Simulation summary

Compound  Symmetry  System  Theory  Remark  Defect formation energy [eV]
CrFeCo2  P4/mmm  neutral Cr vacancy, 32-atom cell, from the pure elements  OFR2  doubtful: it includes the strain energy of another functional's geometry  2.53
Ag6InSn  P-6m2, #187  neutral interstitial tin (Sn_i), 24-atom cell, μi = μi(pure element)  MACE-MPA-0 (machine-learned potential)  -  2.33
YAuSi  P31m, #157  neutral vacant yttrium site (Vac_Y), 27-atom cell, μi = μi(pure element)  PET-OMAD-S (machine-learned potential)  -  3.57
Zn2GeSiN4  Pm, #6  neutral vacant zinc site (Vac_Zn) (3-fold site), 32-atom cell, μi = μi(pure element)  PET-OMat-S (machine-learned potential)  -  3.91
Ca2Pt4ZnSn3  P-4m2, #115  neutral vacant platinum site (Vac_Pt) (site 2 of 3), 30-atom cell, μi = μi(pure element)  r2SCAN  -  0.67
Ta3WTi2C6  P-1  neutral Ti vacancy, 24-atom cell, from the pure elements  PBEsol  -  6.07
TaCr3Al2C2  P3m1, #156  neutral oxygen interstitial (O_i), 32-atom cell, μi = μi(pure element)  r2SCAN+rVV10  -  -2.42
La4B2N5  C2/m  neutral B vacancy, 33-atom cell, from the pure elements  optB88-vdW  doubtful: it includes the strain energy of another functional's geometry  3.37